Calculated properties

crystal; symmetry; system; functional; remark; γ_surf [J/m²]
(11-20) SrIn2P2 surface; R-3m; film thickness 8.2 Å; r2SCAN; -; 0.78
(11-20) LaYCu2Si2 surface; P-3m1; film thickness 8.3 Å; HSE12s+SOC; doubtful: it includes the strain energy of another functional's geometry; 1.44
Mn2TiS4; Cm; (010) surface, 4.8 Å film; PET-OMat-S (machine-learned potential); -; 0.55
HfZr2TiN4; P3m1; (11-20) surface, 7.7 Å film; MS1; doubtful: it includes the strain energy of another functional's geometry; 2.43
(001) Mg2SiO4 surface; Fddd; film thickness 10.8 Å; MACE-MPA-0 (machine-learned potential); -; 1.10
TiCoNi4Al4; Cm; (010) surface, 8.1 Å film; HISS; doubtful: it includes the strain energy of another functional's geometry; 1.93
(100) CrRu2 surface; Pnma; film thickness 7.7 Å; LDA; doubtful: it includes the strain energy of another functional's geometry; 3.63
(11-20) SrMgZn2Ge2 surface; P-3m1; film thickness 6.4 Å; GAM; doubtful: it includes the strain energy of another functional's geometry; 0.46
(11-20) YSc2Pd4Zn surface; R-3m; film thickness 6.8 Å; r2SCAN+SOC; doubtful: it includes the strain energy of another functional's geometry; 1.24
(110) Mg2NbIr surface; F-43m; film thickness 13.5 Å; r2SCAN+rVV10; doubtful: it includes the strain energy of another functional's geometry; 1.95
Ir7Rh3; C2/m; (010) surface, 5.7 Å film; r2SCAN; -; 3.02
(110) HfPdAgAl surface; F-43m; film thickness 13.6 Å; PBEsol; -; 1.58
(110) Ti2CrIr surface; Fm-3m; film thickness 6.4 Å; r2SCAN+rVV10; doubtful: it includes the strain energy of another functional's geometry; 2.54
(010) Cd2ZnS2Te surface; Cm; film thickness 6.2 Å; PET-OMat-S (machine-learned potential); -; 0.26
ZrTiSi4; Pmma; (100) surface, 5.4 Å film; PET-OMat-S (machine-learned potential); -; 1.64
(101) CuSn4 surface; P4/nbm; film thickness 4.3 Å; LDA; -; 0.66
MgZrPdCu; F-43m; (110) surface, 9.1 Å film; PBEsol; -; 1.53
(110) Mg2Si3O8 surface; C2/m; film thickness 4.7 Å; HSE06; -; 0.99
(11-20) MoNiCu surface; P-6m2; film thickness 8.2 Å; PBEsol; -; 2.80
(11-20) YScAl2N4 surface; R3m; film thickness 7.8 Å; PET-OMat-S (machine-learned potential); -; 1.95
(110) MnFe2PdNi2 surface; P4mm; film thickness 3.7 Å; HSE06; doubtful: it includes the strain energy of another functional's geometry; 1.67
(100) Mg2Ga2Al3 surface; C2/m; film thickness 14.2 Å; PBEsol; -; 0.82
(010) LaPTe surface; Pnma; film thickness 8.0 Å; PBEsol; -; 0.80
(110) MnAlSi surface; I4mm; film thickness 10.6 Å; vdW-DF-C09; doubtful: it includes the strain energy of another functional's geometry; 2.31
(100) Ti2NbAl5 surface; I4/mmm; film thickness 9.8 Å; HSE06; doubtful: it includes the strain energy of another functional's geometry; 1.82
(10-10) Cs2LiCrBr6 surface; P-3m1; film thickness 6.4 Å; PBEsol+SOC; doubtful: it includes the strain energy of another functional's geometry; 0.11
(110) Mo4Rh5Zn surface; P4/mmm; film thickness 3.9 Å; PBEsol; -; 2.82
(11-20) NbAuAl surface; P-6m2; film thickness 6.6 Å; SevenNet-l3i5 (machine-learned potential); -; 1.22
(11-20) 211 MAX phase Hf2AlC surface; -; film thickness 6.5 Å; r2SCAN; -; 2.35
Rb2CrCl4; I4/mmm; (100) surface, 5.0 Å film; PBEsol; -; 0.19
TaNO; C2/m; (001) surface, 12.8 Å film; SevenNet-l3i5 (machine-learned potential); -; 1.09
(110) MgMnAu2 surface; P4/mmm; film thickness 4.5 Å; MACE-MPA-0 (machine-learned potential); -; 0.79